First-principles data

DFT-LDA run on 1T-TiSe2 (P-3m1), sheet, 1 layer finished: DOS near EF (about ±0.2 eV) = 0.322 states/eV per atom
r2SCAN meta-GGA run on Ti₃O (P3̄1c, No. 163), neutral vacancy on the Ti sublattice (V_Ti), 48 atoms/cell finished: calculated gap between the highest occupied and lowest unoccupied levels = 0.000 eV
r2SCAN meta-GGA run on ZrHfN₂ (Pmma, No. 51), Cl on the N site (Cl_N) (next to 4 Hf and 2 Zr), substitution level 1/16 finished: DOS near EF (about ±0.4 eV) = 0.260 states/eV per atom
DFT (PBE) run on Pb₃Ba (R3̄m, No. 166), (0001)-oriented surface, 5.7-Å-thick slab (remark: doubtful: it includes the strain energy of another functional's geometry) finished: surface energy γ = 0.28 J/m2
DFT (PBEsol) run on Ga₄GeS₈ (C2/m, No. 12), (1 1 0)-oriented surface, 7.0-Å-thick slab (remark: doubtful: the cells may differ in a second way, such as a distortion that only some of them made, so their differences needn't come from the stated change) finished: electron affinity (EA) = 4.51 eV
r2SCAN meta-GGA run on YAl2Ge2 (P-3m1), Bi substituting for Ge, 1 in 12 finished: ΔE_sub = 1.53 eV
PET-OMat-S+D3(BJ) (machine-learned potential) run on Al₂SeS, neutral vacancy on the Se sublattice (V_Se) in a sheet, relative to the pure elements, supercell of 36 atoms finished: E_form = 2.83 eV
PBE+D3 run on Sb₄Se₅S, two-dimensional structure finished: E_vac − E_VBM = 5.87 eV